Simulation summary

Calculations on a Mn–vacancy defect pair (Mn<sub>Ga</sub>–Va<sub>N</sub>) in GaN (charge +3, spin 2, about Cs symmetry, nucleus: N with 1 Mn at 1.88 Å and 3 Ga at 1.93 to 1.99 Å, 1.88 Å from the atom with the most spin, mean of 2 alike) with PBEsol on HSE06 geometries yield an a<sub>iso</sub>(¹⁴N) of 0.58 MHz, an axial part b of the ¹⁴N hyperfine interaction (A∥ = a<sub>iso</sub> + 2b) of -1.13 MHz, a C<sub>Q</sub>(¹⁴N) of -1.09 MHz and a spin density integrated over the atom's Voronoi cell of 0.068 electrons.

Calculations on a Zr–H defect pair (Zr<sub>Al</sub>–H<sub>i</sub>) in AlN (charge -1, spin 1/2, about Cs symmetry, nucleus: N with 4 Al at 1.83 to 1.92 Å, 3.63 Å from the atom with the most spin) with PBEsol on HSE06 geometries yield an a<sub>iso</sub>(¹⁴N) of 14.2 MHz, an axial part b of the ¹⁴N hyperfine interaction (A∥ = a<sub>iso</sub> + 2b) of 0.81 MHz, a C<sub>Q</sub>(¹⁴N) of -0.75 MHz and a spin density integrated over the atom's Voronoi cell of 0.023 electrons.

Calculations on a B–Mg defect pair (B<sub>N</sub>–Mg<sub>B</sub>) in h-BN (at the measured lattice, charge 0, spin 1/2, about C1 symmetry, nucleus: N with 3 B at 1.45 Å, 3.09 Å from the atom with the most spin) with PBEsol on HSE06 geometries yield an a<sub>iso</sub>(¹⁴N) of 3.49 MHz, an axial part b of the ¹⁴N hyperfine interaction (A∥ = a<sub>iso</sub> + 2b) of 1.14 MHz, a C<sub>Q</sub>(¹⁴N) of 0.22 MHz and a spin density integrated over the atom's Voronoi cell of 0.022 electrons.

With r²SCAN on HSE06 geometries, we obtain for the Rh interstitial (Rh<sub>i</sub>) in β-Si<sub>3</sub>N<sub>4</sub> (charge 0, spin 1/2, about C1 symmetry, nucleus: N with 3 Si at 1.75 to 1.76 Å and 1 Rh at 2.41 Å, 2.41 Å from the atom with the most spin) (remark: in a test radical the isotropic part was over 25% off the all-electron value) an a<sub>iso</sub>(¹⁴N) of 19.6 MHz and an axial part b of the ¹⁴N hyperfine interaction (A∥ = a<sub>iso</sub> + 2b) of 3.68 MHz.

Calculations on a B–N defect pair (B<sub>Si</sub>–N<sub>O</sub>) in Si<sub>2</sub>N<sub>2</sub>O (space group Cmc2<sub>1</sub>, orthorhombic) (charge 0, spin 1, about C1 symmetry, nucleus: N with 1 B at 1.59 Å and 1 Si at 1.80 Å, part of the defect and with the most spin) with PBEsol on HSE06 geometries yield an a<sub>iso</sub>(¹⁴N) of 17.3 MHz, an axial part b of the ¹⁴N hyperfine interaction (A∥ = a<sub>iso</sub> + 2b) of -17.0 MHz, a C<sub>Q</sub>(¹⁴N) of -2.56 MHz and a spin density integrated over the atom's Voronoi cell of 1.383 electrons.